Simulation summary

- LaTeO4F in C2/m, (110) surface, 11.8 Å film: SG4 E_vac − E_VBM 8.50 eV
- Be3ZnO4 in I-42m, (100) surface, 6.0 Å film: DFT-HSE06 E_vac − E_VBM 7.39 eV